Crystal	Case	Theory	Remark	Result
the reaction SiFI2* → SiFI* + I* on Si-terminated Mo5Si3(110)	-	r2SCAN+rVV10//rev-vdW-DF2	not checked against measurements	reaction energy for separately adsorbed reactants and products -1.14 eV
antipolar Pbca phase of Hf0.5Zr0.5O2 with Zn substituted on 3.12% of the cation sites and 1.56% of the O sites vacant for charge compensation	clamped to the polar phase's (111) plane at 0% biaxial strain, in its own lowest orientation, one quasi-random Zr16Hf15ZnO63 cell	r2SCAN	not checked against measurements	computed band gap (counting any defect levels) 4.18 eV